First-principles data

Within r2SCAN, ZrGe2Si3O12 (P1) is found to have a theoretical VBM–CBM gap of 5.13 eV.